Simulation summary

crystal  space group  case  functional  remark  result
Au2Nb  P6/mmm, #191  (11-20) surface, film thickness 11.6 Å  BLYP  -  electronic DOS in a window of about ±0.2 eV centered on the Fermi energy 0.922 states/eV per atom
Ag4Pt7  C2/m, #12  (100) surface, film thickness 8.9 Å  HISS  -  electronic DOS in a window of about ±0.2 eV centered on the Fermi energy 0.570 states/eV per atom
Au5Pd4  Immm, #71  -  DFT-PBEsol  -  electronic DOS in a window of about ±0.2 eV centered on the Fermi energy 0.598 states/eV per atom; VRH shear modulus G 46.68 GPa; VRH Young's modulus 129.4 GPa; νH 0.386; polycrystalline longitudinal elastic wave velocity vl 3.910 km/s; polycrystalline shear wave velocity 1.687 km/s
InPdTi  -  thin (10-10)-oriented layer, approximately 8 Å thick  optB88-vdW  doubtful: the average over energy may be far from the value at the Fermi level itself, and can even change the other way  electronic DOS in a window of about ±0.2 eV centered on the Fermi energy 1.223 states/eV per atom